Calculated properties

Crystal & System & Method & Remark & ε_vert(0→+1) − E_VBM(a-InGa3Zn2O8) [eV] & E_relax after vertical transition (0 → +1) [eV] & Mass-weighted structural difference between the equilibrium geometries in charge states +1 and 0 [amu^½ Å] \\
\hline
tungsten on the gallium site near the interface of a-HfO2 on a-InGa3Zn2O8 & a-InGa3Zn2O8 side, 0.9 Å from interface 2, site with 4 O nearest neighbors & HSE06 & one site in one model; one charge is only metastable; the glass itself may hold the carrier & 2.12 & 1.14 & 3.6 \\